When perovskite-phase BaTiO3 with 1 yttrium and 1 tantalum co-substituted for titanium in every 8 formula units (lowest-energy configuration found, zero stress, space group Cm, pseudocubic axes with a ≤ b ≤ c) is calculated with r²SCAN+rVV10 (remark: this method missed its lab check; the cell is polar, so this may be a frozen ferroelectric's response), the soft-mode frequency along a is 143 cm-1, the soft-mode frequency along b is 143 cm-1, the soft-mode frequency along c is 160 cm-1, the soft-mode share of the ionic permittivity along a is 0.12, the soft-mode share of the ionic permittivity along b is 0.12 and the soft-mode share of the ionic permittivity along c is 0.38.
We ran HSE06 (partly with r²SCAN force constants) + T-matrix and Boltzmann transport on interstitial oxygen in GaP (with 1 × 10²⁰ cm⁻³ of charge-neutral defects) (remark: the same calculation in r2SCAN missed its lab check; rough, as an atom is too loosely held to be harmonic) and found that its mean phonon-defect scattering rate (0.5 THz) is 0.0029 ns⁻¹, its mean phonon-defect scattering rate (1 THz) is 0.12 ns⁻¹, its mean phonon-defect scattering rate (1.5 THz) is 32 ns⁻¹, its mean phonon-defect scattering rate (2 THz) is 7.3 ns⁻¹ and its mean phonon-defect scattering rate (3 THz) is 44 ns⁻¹.
We ran scalar-relativistic r²SCAN on an isolated neutral Kr–Zr atom pair (spin-polarized (unrestricted), lowest state found) (remark: spin-contaminated, so the true ground state's may differ) and found that its net number of unpaired spins (1.3 Å apart) is 0.00, its net number of unpaired spins (1.4 Å apart) is 0.00, its net number of unpaired spins (1.5 Å apart) is 0.00, its net number of unpaired spins (1.6 Å apart) is 0.00, its net number of unpaired spins (1.8 Å apart) is 2 and its net number of unpaired spins (2 Å apart) is 2.
When a nitrogen substitutional on oxygen next to interstitial hydrogen in HfSiO4 (I41/amd) (charge -1, spin 1/2, about C1 symmetry, nucleus: H with 1 N at 1.03 Å and 1 Hf at 2.39 Å, part of the defect, 2.98 Å from the atom with the most spin) is calculated with HSE06 (remark: this charge is never the stable one), the isotropic ¹H hyperfine coupling a is 1.91 MHz, the axial ¹H hyperfine coupling b (A∥ = a + 2b) is 3.33 MHz and the net spin on the atom (in its Voronoi cell) is 0.013 electrons.